Computed values

## amorphous InGaZnO_x (In/Ga/Zn molar ratio 3/1/1), O atom (bonded to 1 Ga and 2 Zn at 1.81 to 1.91 Å), defect-free, melt-quenched sample 6
HSE06 on r2SCAN geometries results
remark: such values missed their lab check; a learned potential made the glass
¹⁷O C_Q: 5.36 MHz